Calculated properties

Task: estimate the r2SCAN+rVV10 result for vanadium substituting for Sn in SnPtO₄ [No. 10] (1 out of 4).
Answer: net spin magnetisation per cell 1 Bohr magnetons and largest single-site spin moment (m_max) 0.898 Bohr magnetons

Task: estimate the HLE17 result for a neutral As interstitial in FeAsO₄ [No. 5] (calculated in a cell of 24 atoms).
Answer: net spin magnetisation per cell 1 Bohr magnetons and largest single-site spin moment (m_max) 3.931 Bohr magnetons

Task: estimate the DFT (PBEsol) result for a neutral Re interstitial in Rb₂ReBr₆ [No. 225] (calculated in a cell of 36 atoms) (remark: not the ground state).
Answer: net spin magnetisation per cell 9 Bohr magnetons and largest single-site spin moment (m_max) 1.908 Bohr magnetons

Task: estimate the r2SCAN meta-GGA result for a neutral Li antisite on the Nb site in Li₅NbO₅ [No. 15] (calculated in a cell of 44 atoms).
Answer: net spin magnetisation per cell 4 Bohr magnetons and largest single-site spin moment (m_max) 0.771 Bohr magnetons

Q: What does DFT (PBEsol) give for a neutral As interstitial in In2Ga5PAs6 [R3m] (42-atom cell) (remark: doubtful: it relaxed to a cell whose proportions differ from the given one's by over 8%)?
A: The net spin magnetisation per cell is 0.353 Bohr magnetons and the largest single-site spin moment (m_max) is 0.044 Bohr magnetons.

Task: estimate the r2SCAN+D3(BJ)-ATM result for Ca substituting for In in monoclinic InTaO₄ (1 out of 4).
Answer: net spin magnetisation per cell 1 Bohr magnetons and largest single-site spin moment (m_max) 0.137 Bohr magnetons

Task: estimate the mBEEF result for the neutral B vacancy (site 1 of 2) in Ca₄PrB₃O₁₀ [No. 8] (calculated in a cell of 36 atoms).
Answer: net spin magnetisation per cell 3 Bohr magnetons and largest single-site spin moment (m_max) 1.651 Bohr magnetons

Task: estimate the r2SCAN+rVV10 result for Re substituting for Cu in stannite Cu₂HgGeS₄ [No. 121] (1 out of 8) (remark: doubtful: the moment doesn't fit the electron count, so bands are partly filled on this k-mesh).
Answer: net spin magnetisation per cell 1.186 Bohr magnetons and largest single-site spin moment (m_max) 0.476 Bohr magnetons

Q: What does rVV10 give for Ga substituting for Sn (site 1 of 2) in Sn₂PtS₃Se₃ [No. 156] (12.5% Ga substitution) (remark: doubtful: the moment doesn't fit the electron count, so bands are partly filled on this k-mesh)?
A: The net spin magnetisation per cell is 0.556 Bohr magnetons and the largest single-site spin moment (m_max) is 0.037 Bohr magnetons.

Q: What does DFT (PBEsol) give for Ti substituting for Cd in hexagonal CdS (25% Ti substitution)?
A: The net spin magnetisation per cell is 1.959 Bohr magnetons and the largest single-site spin moment (m_max) is 1.376 Bohr magnetons.

Task: estimate the DFT-LDA result for Sb substituting for S (next to 4 Cd) in Cd₃HgS₄ [No. 115] (1 out of 16) (remark: doubtful).
Answer: net spin magnetisation per cell 0.282 Bohr magnetons and largest single-site spin moment (m_max) 0.139 Bohr magnetons

Task: estimate the r2SCAN meta-GGA result for S substituting for O (site 1 of 2) in NaMn3O6 [C2/m] (1 in 18).
Answer: net spin magnetisation per cell 24 Bohr magnetons and largest single-site spin moment (m_max) 2.467 Bohr magnetons

Q: What does r2SCAN meta-GGA give for Sn substituting for Ga in CoGaB₂O₆ [No. 148] (1 out of 4) (remark: doubtful: the cells may be in different spin or electronic states, so their differences needn't come from the stated change)?
A: The net spin magnetisation per cell is 15 Bohr magnetons and the largest single-site spin moment (m_max) is 3.037 Bohr magnetons.

Q: What does DFT-LDA give for the neutral In vacancy in Sc₂InN₃ [No. 10] (calculated in a cell of 24 atoms)?
A: The net spin magnetisation per cell is 0.978 Bohr magnetons and the largest single-site spin moment (m_max) is 0.355 Bohr magnetons.

Task: estimate the r2SCAN+D3(BJ) result for a neutral F interstitial in Li₂HfBr₆ [No. 162] (calculated in a cell of 27 atoms).
Answer: net spin magnetisation per cell 1 Bohr magnetons and largest single-site spin moment (m_max) 0.428 Bohr magnetons

Task: estimate the DFT (PBEsol) result for C substituting for N (site 4 of 4) in In₃AlN₄ [No. 7] (1 out of 16) (remark: doubtful: the moment doesn't fit the electron count, so bands are partly filled on this k-mesh).
Answer: net spin magnetisation per cell 0.850 Bohr magnetons and largest single-site spin moment (m_max) 0.240 Bohr magnetons

Q: What does DFT (PBEsol) give for the neutral Zr vacancy in CaHe₂ZrF₆ [No. 225] (calculated in a cell of 40 atoms)?
A: The net spin magnetisation per cell is 4 Bohr magnetons.

Task: estimate the HSE06+D3(BJ) result for a neutral vanadium antisite on the W site (next to 3 S and 3 Se) in WVS₂Se₂ [No. 156] (calculated in a cell of 36 atoms).
Answer: net spin magnetisation per cell 6.112 Bohr magnetons and largest single-site spin moment (m_max) 1.144 Bohr magnetons

Task: estimate the WC result for the neutral Y vacancy in Y₂Sc₂In₃N₇ [No. 12] (calculated in a cell of 42 atoms) (remark: doubtful: the moment doesn't fit the electron count, so bands are partly filled on this k-mesh).
Answer: net spin magnetisation per cell 2.128 Bohr magnetons and largest single-site spin moment (m_max) 0.353 Bohr magnetons

Q: What does PBEsol+SOC give for Cs substituting for Rb (12-fold site) in Rb₃ErP₂O₈ [No. 164] (16.7% Cs substitution) (remark: doubtful)?
A: The net spin magnetisation per cell is 5.754 Bohr magnetons, the largest single-site spin moment (m_max) is 2.742 Bohr magnetons and the largest orbital moment magnitude on any atom is 4.463 Bohr magnetons.

Q: What does PBEsol+D3(BJ) give for a neutral As interstitial in InAl₅As₆ [No. 5] (calculated in a cell of 48 atoms) (remark: doubtful: the moment doesn't fit the electron count, so bands are partly filled on this k-mesh)?
A: The net spin magnetisation per cell is 0.687 Bohr magnetons and the largest single-site spin moment (m_max) is 0.101 Bohr magnetons.

Q: What does DD-r2SCANH give for a neutral As antisite on the Sn site in K₂PbSnAs₂ [No. 156] (calculated in a cell of 24 atoms) (remark: doubtful: the k-mesh, or the interpolation on it, may be too coarse)?
A: The net spin magnetisation per cell is 0.500 Bohr magnetons and the largest single-site spin moment (m_max) is 0.076 Bohr magnetons.

Q: What does r2SCAN+rVV10 give for Ni substituting for Sb (next to 3 Se and 3 Te) in Sb₂Se₂Te [No. 160] (1 out of 14) (remark: doubtful: the moment doesn't fit the electron count, so bands are partly filled on this k-mesh)?
A: The net spin magnetisation per cell is 1.25 Bohr magnetons and the largest single-site spin moment (m_max) is 1.204 Bohr magnetons.

Q: What does r2SCAN meta-GGA give for the neutral P vacancy (site 1 of 3) in Ga₆N₂P₃As [No. 156] (calculated in a cell of 36 atoms) (remark: doubtful: the moment doesn't fit the electron count, so bands are partly filled on this k-mesh)?
A: The net spin magnetisation per cell is 1.125 Bohr magnetons and the largest single-site spin moment (m_max) is 0.202 Bohr magnetons.

Task: estimate the HSE06 hybrid DFT result for a neutral Li interstitial in Ga₅Al₂P₇ [No. 160] (calculated in a cell of 42 atoms) (remark: doubtful).
Answer: net spin magnetisation per cell 0.500 Bohr magnetons and largest single-site spin moment (m_max) 0.011 Bohr magnetons

Task: estimate the DFT-LDA result for Br substituting for O (site 2 of 3) in WAlO₄ [No. 12] (1 out of 24).
Answer: net spin magnetisation per cell 1 Bohr magnetons and largest single-site spin moment (m_max) 0.274 Bohr magnetons

Q: What does r2SCAN+rVV10 give for Cd substituting for Sc (site 3 of 3) in Sc3In2GaN6 [Pm] (1 in 12) (remark: doubtful: the moment doesn't fit the electron count, so bands are partly filled on this k-mesh)?
A: The net spin magnetisation per cell is 0.796 Bohr magnetons and the largest single-site spin moment (m_max) is 0.130 Bohr magnetons.

Task: estimate the mBEEF result for Co substituting for Sn in cassiterite (SnO₂) (1 out of 8).
Answer: net spin magnetisation per cell 1 Bohr magnetons and largest single-site spin moment (m_max) 0.739 Bohr magnetons

Task: estimate the GAM result for N substituting for O (site 1 of 4) in MgNiP2O7 [C2] (1 in 21).
Answer: net spin magnetisation per cell 7 Bohr magnetons and largest single-site spin moment (m_max) 1.653 Bohr magnetons

Task: estimate the DFT-LDA result for the neutral N vacancy (site 4 of 4) in SiGe₃N₄O₂ [No. 1] (calculated in a cell of 30 atoms).
Answer: net spin magnetisation per cell 0.999 Bohr magnetons and largest single-site spin moment (m_max) 0.147 Bohr magnetons

Task: estimate the HSE06 hybrid DFT result for Cd substituting for In (site 2 of 3) in In3Ga2Al3As8 [P222] (1 in 6) (remark: doubtful).
Answer: net spin magnetisation per cell 1 Bohr magnetons

Q: What does HSE06 hybrid DFT give for Rh substituting for Si in InSiTe₃ [No. 162] (1 out of 6) (remark: doubtful)?
A: The net spin magnetisation per cell is 0.500 Bohr magnetons and the largest single-site spin moment (m_max) is 0.264 Bohr magnetons.